When the reaction O-ZrCl3* + H2O → O-ZrCl2(OH)* + HCl (co-reactant's ligand exchange; following O-H* + ZrCl4 → O-ZrCl3* + HCl; the grafted Zr is bonded to two O and one OH of the surface) on hydroxylated HfO₂(1̄11) of the monoclinic phase, with 2.3 terminal and 2.3 bridging OH groups per nm² (simulation cell of area 1.31 nm²) is calculated with HSE06-D3(BJ)//r2SCAN+rVV10 (remark: r2SCAN+rVV10 missed its lab check on barriers; a higher saddle may lie on the way; the barrier may be largely the molecule's release from another site), the activation barrier (from the adsorbed state) is 1.70 eV, the transition-state energy (relative to the separated reactants) is 0.28 eV, the reverse barrier (from the adsorbed products) is 0.40 eV and the overall barrier (largest rise from any state to a later one, desorption included) is 1.87 eV.
When polar orthorhombic HfO₂ (space group 29) with cation-site Be at 3.12% and compensating O vacancies on 1.56% of the O sublattice ((001) film with εxx = εyy = +2% in the film plane, one Hf₃₁BeO₆₃ SQS supercell, homogeneous reversal via space group Pbcm, O atoms traversing the cation planes) is calculated with HSE06 on r2SCAN+rVV10 geometries, the theoretical band gap (at the transition state) is 4.67 eV.